Simulation summary

Cd2Al3 in No. 164; PBEsol; density of states within about 0.2 eV of the Fermi energy 0.376 states/eV per atom